Calculated properties

crystal	symmetry	theory	theoretical band-gap energy [eV]
cadmium orthosilicate (Cd2SiO4)	I4/mmm	vdW-DF3-opt2	0.6